DFT results

[LAK on r2SCAN geometries] amorphous indium gallium zinc oxide with an atomic ratio of In:Ga:Zn = 1:4:1, O atom (bonded to 1 In and 2 Ga; 2.06 Å from the defect) at interstitial H (charge +1; as a hydroxyl; nearest metals Ga at 2.5 Å, Ga at 2.5 Å, Ga at 2.7 Å, Ga at 2.7 Å and Ga at 2.8 Å) (remark: such values missed their lab check; a learned potential made the glass): quadrupole coupling C_Q of ¹⁷O = -4.30 MHz
[ωB97X-D3(BJ)] gaseous BH(OiPr)⁻, singlet, anion of: hydrido(isopropoxo)boron: zero-point energy = 2.932 eV
[r2SCAN ΔSCF on r2SCAN+rVV10 geometries] (2×1)-reconstructed Si(100) surface with each dimer atom capped by one H, F atom (bonded to Si of the surface; one of 2 alike) of reacted NF3 (split into FN (on Si) and 2 × F (on Si)), adsorbed at a surface density of 0.85 × 10¹⁴ per cm² (remark: other products may be lower): core-level F 1s binding energy (from the vacuum level of the adsorbate-free surface, calibrated to one measured line) = 690.96 eV
[DD-RSH-CAM] WO3 in P21/c, C on W's site: distance from the C atom to its nearest neighbour, O (charge +2) = 1.24 Å, displacement of the C atom from the lattice site (charge +2) = 1.52 Å, distance from the C atom to its nearest neighbour, O (charge -2) = 1.25 Å, displacement of the C atom from the lattice site (charge -2) = 1.26 Å
[rev-vdW-DF2] AlH3 adsorbed on Rh(111): shortest bond from adsorbate Al to surface Rh = 2.47 Å, shortest bond from adsorbate H to surface Rh = 1.61 Å, longest Al-H bond length within the adsorbate = 2.03 Å
[DFT-r2SCAN] hexagonal GaN (gallium nitride) in P6₃mc, hexagonal, S_N at an (a+c)-type threading mixed dislocation, 1/3⟨11-23⟩(1-100) slip system, dislocation line along [0001], lowest-energy core configuration found, 1 defect per 10.4 Å of dislocation length (remark: this method missed its lab check in Si; may not be converged with the cell's size; the clean core glided as it trapped holes): binding energy to the dislocation (positive if they attract, Fermi level 0.5 eV above the valence band) = 1.92 eV, binding energy to the dislocation (positive if they attract, Fermi level 1.99 eV above the valence band) = 2.88 eV
[optB86b-vdW on r2SCAN geometries] cubic Nb in Im-3m, cubic, vacancy-mediated migration of molybdenum, occupying the Nb lattice site, associated with a missing Nb atom (remark: the same calculation in r2SCAN missed its lab check on differences between solutes): activation energy of diffusion with equilibrium vacancies = 3.92 eV, activation energy of diffusion at a fixed vacancy concentration = 1.12 eV
[PBE0-D3(BJ)//ωB97X-D3(BJ)] gaseous GaMe2(NHtBu), name: (tert-butylamido)dimethylgallium (remark: not checked against measurements): adiabatic ionization energy = 7.48 eV
[BEEF-vdW on rev-vdW-DF2 geometries] bare Cu(100), ordered monolayer of the amine C8H19N (R-NH2 → RNH2*, R = octyl), 4.51 molecules per nm², 2 per cell (remark: this kind of calculation missed its lab check; such changes were mostly too negative; not every molecule is bonded to the surface): change in work function on coating = -1.59 eV
[r2SCAN+rVV10] unsupported 12-cation-layer (100) slab cleaved from ferroelectric o-ZrO₂ (Pca21), bulk P ∥ c, clean slab (remark: not checked against measurements): effective coordination number in cation layer 1 (counted from the surface, mean of both faces) = 4.8, effective coordination number in cation layer 2 (counted from the surface, mean of both faces) = 6.1, effective coordination number in cation layer 3 (counted from the surface, mean of both faces) = 6.6, effective coordination number in cation layer 4 (counted from the surface, mean of both faces) = 6.7, effective coordination number in cation layer 5 (counted from the surface, mean of both faces) = 6.7, effective coordination number in cation layer 6 (counted from the surface, mean of both faces) = 6.7
[DFT-r2SCAN] amorphous In-Ga-Zn oxide (In:Ga:Zn = 1:3:6), Zn atom (neighbours O at 1.99, 2.04 and 2.06 Å; H at 1.71 Å; nearest metal Ga at 3.13 Å; 1.71 Å from the defect) at an O vacancy holding one H (charge 0; as H on metal; the missing O was bonded to 4 Zn; nearest metals Zn at 2.0 Å, Zn at 2.0 Å, Zn at 2.0 Å, Zn at 2.2 Å and Zn at 3.2 Å) (remark: a learned potential made the glass; it may ionize in a larger cell; this form is never the stable one in HSE06): net s spin on the atom (in its PAW sphere) = -0.004 electrons, net p spin on the atom (in its PAW sphere) = 0.001 electrons, net d spin on the atom (in its PAW sphere) = 0.008 electrons
[optB88-vdW//rev-vdW-DF2] the reaction W(s) + WCl6(g) → 2 WCl3(s) (remark: this method missed its lab check, putting depositions too far uphill): electronic reaction energy = -1.47 eV, reaction free energy with each gas at 1 bar (200 °C) = -0.51 eV, reaction free energy with each gas at 1 bar (300 °C) = -0.32 eV, reaction free energy with each gas at 1 bar (400 °C) = -0.14 eV